DFT results

At the LAK on r²SCAN geometries level, an In atom (bonded to 6 O; to 5 O without the defect; 2.98 Å from the defect) at interstitial H (charge +1; as a hydroxyl; nearest metals In at 2.5 Å, In at 2.5 Å, In at 3.0 Å, In at 3.0 Å and In at 3.0 Å) in a-InGaZnO (In:Ga:Zn = 5:1:3) (remark: such values missed their lab check, which had only other elements; a learned potential made the glass; the sign means little, as η is near 1) shows a ¹¹⁵In quadrupolar coupling constant C_Q of 148 MHz.
According to r²SCAN+rVV10, polar orthorhombic Hf₀.₅Zr₀.₅O₂ (space group 29) with cation-site Mg at 3.12% and compensating O vacancies on 1.56% of the O sublattice ((111) layer under equibiaxial strain of -1%, one Zr₁₆Hf₁₅MgO₆₃ special quasi-random cell, domain-wall-free switching through Pbcm with oxygen displaced across the cation layers) has an average volume per cation in the transition-state structure of 32.63 Å³ and a calculated energy gap (at the transition state) of 3.93 eV.
According to DFT (LDA), w-Al₀.₆₇Sc₀.₃₃N with 2.08% As on the anion sublattice (zero external stress, random alloy modelled by one Al₃₂Sc₁₆N₄₇As SQS) (remark: the same calculation in r2SCAN+rVV10 missed its lab check) has a high-frequency relative permittivity ε∞ perpendicular to c of 5.52 and an ε∞ parallel to c of 5.89.
According to hybrid DFT (HSE06), a Cᵢ center in zinc-blende Si₀.₅Ge₀.₅ (ordered alloy, q = +1, S = 1/2, near-C2v) (remark: sensitive to the k-mesh) has a net unpaired spin on all carbon atoms combined of 0.58 electrons, a net unpaired spin on all germanium atoms combined of 0.23 electrons and a net unpaired spin on all silicon atoms combined of 0.18 electrons.
According to r²SCAN+rVV10//rev-vdW-DF2, the VAl₃ (101) surface (I4/mmm, no. 139) (outer planes as cut: V/Al/Al/Al at depths of 0.0/0.9/1.7/2.6 Å, axes: 3.8 × 3.8 × 8.3 Å) (remark: not checked against measurements) has a γ_surf (at mid-range chemical potentials) of 2.91 J/m2.
According to DFT (r2SCAN), an In atom (bonded to 5 O; 3.82 Å from the defect) at an O vacancy (charge +2; the missing O was bonded to 3 In; nearest metals In at 1.9 Å, In at 2.2 Å, In at 2.6 Å, In at 3.5 Å and In at 3.7 Å) in a-InGaZnO (In:Ga:Zn = 10:1:1) (remark: not checked against measurements; a learned potential made the glass; the structure isn't a minimum in HSE06; includes a lasting rearrangement of the glass; without the cell's charged background, about 0.2 eV higher per unit of positive charge; with the core hole its sign may differ) has an initial-state contribution to the In 1s binding energy shift from the average over In atoms in the defect-free film of 0.12 eV and an In 1s binding energy shift in the initial-state approximation, relative to the same atom without the defect of -0.32 eV.
According to scalar-relativistic CCSD(T), an isolated Cr⁰–In⁰ atom pair (lowest-energy state found, zero impact parameter, as a function of c.m. collision energy) (remark: not checked against measurements) has a minimum interatomic separation R_min in a collision at 1 eV of 2.100 angstrom, a minimum interatomic separation R_min in a collision at 3 eV of 1.944 angstrom, a minimum interatomic separation R_min in a collision at 10 eV of 1.676 angstrom, a minimum interatomic separation R_min in a collision at 30 eV of 1.409 angstrom, a minimum interatomic separation R_min in a collision at 300 eV of 0.838 angstrom and a minimum interatomic separation R_min in a collision at 1000 eV of 0.608 angstrom.
At the scalar-relativistic ωB97M-V level, an isolated As⁰–In⁰ atom pair (CM-frame energies, classical scattering off the repulsive wall of the lowest electronic state found) (remark: not checked against measurements) shows a transport cross-section σtr at E = 100 eV of 4.55 Å², a transport cross-section σtr at E = 300 eV of 2.94 Å², a transport cross-section σtr at E = 1000 eV of 1.65 Å² and a transport cross-section σtr at E = 3000 eV of 0.863 Å².